At the RPBE//rev-vdW-DF2 level, the reaction Si2H6* + Cl* → SiH3SiH2* + HCl* on Ni-terminated δ-Ni2Si(100) (axes b < a < c) shows an activation barrier from the separately adsorbed reactants of 1.32 eV.